Simulation summary

Calculations on the Nb_Zr-O_i complex in baddeleyite (zirconium dioxide) (charge 0, spin 1/2, about C1 symmetry, nucleus: Zr with 8 O at 2.07 to 2.36 Å, 2.12 Å from the atom with the most spin) with PBEsol on HSE06 geometries (remark: this charge is never the stable one) yield a quadrupole interaction constant eQV_zz/h for zirconium-91 of 26.0 MHz and a site spin magnetisation (Voronoi-cell integration) of -0.013 electrons.